First-principles data

## HgZnSSe (P3m1), (11-20) slab, 6.1 Å thin film
optB88-vdW results
remark: doubtful: it includes the strain energy of another functional's geometry
surface energy: 0.38 J/m²